Calculated properties

Calculations on hafnium-doped SnO2 (P42/mnm) with [Hf_Sn] = 5.7×10²⁰ cm⁻³ (2.08% of that sublattice) (non-SOC calculation, ordered array of neutral impurities, host at its undoped r2SCAN lattice constants) with LAK on r2SCAN geometries (remark: not checked against measurements) yield a dopant scattering strength for electrons 1.07 eV from the band edge at scattering vector 0.57 Å⁻¹, as rms matrix element times cell volume of 60 eV Å³.
Calculations on Si (Fd-3m) doped with 1.56 at.% substitutional Bi (7.7×10²⁰ cm⁻³) (non-SOC calculation, ordered array of neutral impurities, host at its undoped r2SCAN lattice constants) with DFT (r2SCAN) (remark: not checked against measurements) yield a dopant scattering strength for electrons 0.04 eV from the band edge at scattering vector 0.58 Å⁻¹, as rms matrix element times cell volume of 40 eV Å³.
With DFT (r2SCAN), we obtain for InGaZnO4 in the R3m structure with 11.1% Ta occupancy of the In positions (dopant density 1.4×10²¹ cm⁻³) (layered Ga/Zn ordering, periodically repeated neutral impurities, r2SCAN lattice of the pure host crystal, spin-orbit coupling not included) (remark: not checked against measurements; its carriers are neither clearly free nor bound) a dopant scattering strength for electrons 1.51 eV from the band edge at scattering vector 0.73 Å⁻¹, as rms matrix element times cell volume of 29 eV Å³.
With TASK on r2SCAN geometries, we obtain for β-Ga2O3 (C2/m) with 2.78% S occupancy of the O sublattice (N_S = 1.6×10²¹ cm⁻³) (periodic array of neutral dopants, site beside 3 Ga (1 of them tetrahedral), at the undoped r2SCAN lattice, no spin-orbit coupling) (remark: not checked against measurements) a dopant scattering strength for electrons 1.21 eV from the band edge at scattering vector 0.67 Å⁻¹, as rms matrix element times cell volume of 16 eV Å³.
Calculations on InGaZnO4 in the R3m structure with 11.1% Be occupancy of the Zn positions (dopant density 1.4×10²¹ cm⁻³) (layered Ga/Zn ordering, periodically repeated neutral impurities, r2SCAN lattice of the pure host crystal, spin-orbit coupling not included) with DFT (r2SCAN) (remark: not checked against measurements) yield a dopant scattering strength for electrons 1.51 eV from the band edge at scattering vector 0.73 Å⁻¹, as rms matrix element times cell volume of 18 eV Å³.
Calculations on InGaZnO4 in the R3m structure with 25% Si occupancy of the Zn positions (dopant density 3.1×10²¹ cm⁻³) (layered Ga/Zn ordering, periodically repeated neutral impurities, r2SCAN lattice of the pure host crystal, spin-orbit coupling not included) with TASK on r2SCAN geometries (remark: not checked against measurements) yield a dopant scattering strength for electrons 2.69 eV from the band edge at scattering vector 1.12 Å⁻¹, as rms matrix element times cell volume of 21 eV Å³.
With LAK on r2SCAN geometries, we obtain for β-Ga2O3 (C2/m) with 4.17% Ce occupancy of the Ga sublattice (N_Ce = 1.6×10²¹ cm⁻³) (dopants: neutral and periodic, site neighbors: 6 O, lattice: undoped r2SCAN, site symmetry: m, SOC: off) (remark: not checked against measurements; dopant states pin the Fermi level, so the carrier count is an estimate) a dopant scattering strength for electrons 1.21 eV from the band edge at scattering vector 0.67 Å⁻¹, as rms matrix element times cell volume of 41 eV Å³.
With DFT (r2SCAN), we obtain for F-43m GaAs containing 3.4×10²⁰ cm⁻³ of Te_As defects (1.56% of As sites) (non-SOC calculation, ordered array of neutral impurities, host at its undoped r2SCAN lattice constants) (remark: not checked against measurements) a dopant scattering strength for electrons 0.43 eV from the band edge at scattering vector 0.96 Å⁻¹, as rms matrix element times cell volume of 31 eV Å³.
With LAK on r2SCAN geometries, we obtain for crystalline InAs (F-43m) containing 6.25 Al_In impurities per hundred In sites (1.1×10²¹ cm⁻³) (regular array of uncharged dopant atoms, r2SCAN+rVV10-optimized cell of the undoped host, spin-orbit effects omitted) (remark: not checked against measurements) a dopant scattering strength for electrons 1.19 eV from the band edge at scattering vector 1.03 Å⁻¹, as rms matrix element times cell volume of 10 eV Å³.
With LAK on r2SCAN geometries, we obtain for Ge (Fd-3m) doped with 1.56 at.% substitutional As (6.8×10²⁰ cm⁻³) (periodic arrangement of neutral dopant atoms, undoped bulk r2SCAN cell dimensions, without spin-orbit coupling, E_CBM evaluated at L) (remark: not checked against measurements) a dopant scattering strength for electrons 0.02 eV from the band edge at scattering vector 0.96 Å⁻¹, as rms matrix element times cell volume of 100 eV Å³.
With TASK on r2SCAN geometries, we obtain for Ge (Fd-3m) doped with 0.781 at.% substitutional Bi (3.4×10²⁰ cm⁻³) (periodic arrangement of neutral dopant atoms, undoped bulk r2SCAN cell dimensions, without spin-orbit coupling, E_CBM evaluated at L) (remark: not checked against measurements) a dopant scattering strength for electrons 0.02 eV from the band edge at scattering vector 0.96 Å⁻¹, as rms matrix element times cell volume of 51 eV Å³.
Calculations on Sb-doped 3C-SiC (F-43m) with 3.7% of the C sites substituted (1.8×10²¹ cm⁻³) (non-SOC calculation, ordered array of neutral impurities, host at its undoped r2SCAN lattice constants) with HSE06 on r2SCAN geometries (remark: not checked against measurements) yield a dopant scattering strength for electrons 0.89 eV from the band edge at scattering vector 0.96 Å⁻¹, as rms matrix element times cell volume of 110 eV Å³.
Calculations on F-43m InAs containing 2.8×10²⁰ cm⁻³ of Bi_As defects (1.56% of As sites) (regular array of uncharged dopant atoms, r2SCAN+rVV10-optimized cell of the undoped host, spin-orbit effects omitted) with DFT (r2SCAN) (remark: not checked against measurements) yield a dopant scattering strength for electrons 1.25 eV from the band edge at scattering vector 0.45 Å⁻¹, as rms matrix element times cell volume of 50 eV Å³.
Calculations on InGaZnO4 (R3m) with Hf on 11.1% of the Zn sites (1.4×10²¹ cm⁻³) (crystal with Ga and Zn in separate layers, periodic array of neutral dopants, at the undoped r2SCAN lattice, no spin-orbit coupling) with DFT (r2SCAN) (remark: not checked against measurements) yield a dopant scattering strength for electrons 1.51 eV from the band edge at scattering vector 0.73 Å⁻¹, as rms matrix element times cell volume of 8 eV Å³.
Calculations on Bi-doped 3C-SiC (F-43m) with 3.12% of the C sites substituted (1.5×10²¹ cm⁻³) (non-SOC calculation, ordered array of neutral impurities, host at its undoped r2SCAN lattice constants) with TASK on r2SCAN geometries (remark: not checked against measurements) yield a dopant scattering strength for electrons 0.00 eV from the band edge at scattering vector 1.44 Å⁻¹, as rms matrix element times cell volume of 200 eV Å³.
Calculations on InGaZnO4 in the R3m structure with 25% La occupancy of the Zn positions (dopant density 3.1×10²¹ cm⁻³) (layered Ga/Zn ordering, periodically repeated neutral impurities, r2SCAN lattice of the pure host crystal, spin-orbit coupling not included) with DFT (r2SCAN) (remark: not checked against measurements) yield a dopant scattering strength for electrons 2.69 eV from the band edge at scattering vector 1.12 Å⁻¹, as rms matrix element times cell volume of 48 eV Å³.
With TASK on r2SCAN geometries, we obtain for Ge (Fd-3m) doped with 1.56 at.% substitutional Te (6.8×10²⁰ cm⁻³) (periodic arrangement of neutral dopant atoms, undoped bulk r2SCAN cell dimensions, without spin-orbit coupling, E_CBM evaluated at L) (remark: not checked against measurements) a dopant scattering strength for electrons 0.02 eV from the band edge at scattering vector 0.96 Å⁻¹, as rms matrix element times cell volume of 55 eV Å³.
With LAK on r2SCAN geometries, we obtain for the P6₃mc phase of ZnO with 2.08% of its zinc atoms replaced by titanium (8.8×10²⁰ cm⁻³) (non-SOC calculation, ordered array of neutral impurities, host at its undoped r2SCAN lattice constants) (remark: not checked against measurements) a dopant scattering strength for electrons 1.05 eV from the band edge at scattering vector 0.60 Å⁻¹, as rms matrix element times cell volume of 19 eV Å³.
With TASK on r2SCAN geometries, we obtain for As-doped 3C-SiC (F-43m) with 6.25% of the C sites substituted (3.0×10²¹ cm⁻³) (non-SOC calculation, ordered array of neutral impurities, host at its undoped r2SCAN lattice constants) (remark: not checked against measurements) a dopant scattering strength for electrons 0.00 eV from the band edge at scattering vector 1.44 Å⁻¹, as rms matrix element times cell volume of 110 eV Å³.
Calculations on β-Ga2O3 (C2/m) with 5.56% Cl occupancy of the O sublattice (N_Cl = 3.2×10²¹ cm⁻³) (periodic array of neutral dopants, site beside 3 Ga (1 of them tetrahedral), at the undoped r2SCAN lattice, no spin-orbit coupling) with DFT (r2SCAN) (remark: not checked against measurements) yield a dopant scattering strength for electrons 1.74 eV from the band edge at scattering vector 0.87 Å⁻¹, as rms matrix element times cell volume of 25 eV Å³.
With DFT (r2SCAN), we obtain for InGaZnO4 (R3m) with H on 1.56% of the O sites (7.7×10²⁰ cm⁻³) (crystal with Ga and Zn in separate layers, periodic array of neutral dopants, site beside 1 Ga and 3 Zn, at the undoped r2SCAN lattice, no spin-orbit coupling) (remark: not checked against measurements) a dopant scattering strength for electrons 1.09 eV from the band edge at scattering vector 0.60 Å⁻¹, as rms matrix element times cell volume of 120 eV Å³.
With DFT (r2SCAN), we obtain for β-Ga2O3 (C2/m) with H on 5.56% of the O sites (3.2×10²¹ cm⁻³) (periodic array of neutral dopants, site beside 3 Ga (1 of them tetrahedral), at the undoped r2SCAN lattice, site symmetry m, no spin-orbit coupling) (remark: not checked against measurements; another form is close in energy, and other methods may prefer it; its carriers are neither clearly free nor bound) a dopant scattering strength for electrons 1.74 eV from the band edge at scattering vector 0.87 Å⁻¹, as rms matrix element times cell volume of 150 eV Å³.
Calculations on Ge (Fd-3m) doped with 1.56 at.% substitutional Sb (6.8×10²⁰ cm⁻³) (periodic arrangement of neutral dopant atoms, undoped bulk r2SCAN cell dimensions, without spin-orbit coupling, E_CBM evaluated at L) with HSE06 on r2SCAN geometries (remark: not checked against measurements) yield a dopant scattering strength for electrons 0.02 eV from the band edge at scattering vector 0.96 Å⁻¹, as rms matrix element times cell volume of 6 eV Å³.
With LAK on r2SCAN geometries, we obtain for Sb-doped 3C-SiC (F-43m, 4.5×10²⁰ cm⁻³, 0.926% of C sites substituted) (non-SOC calculation, ordered array of neutral impurities, host at its undoped r2SCAN lattice constants) (remark: not checked against measurements) a dopant scattering strength for electrons 0.00 eV from the band edge at scattering vector 1.44 Å⁻¹, as rms matrix element times cell volume of 180 eV Å³.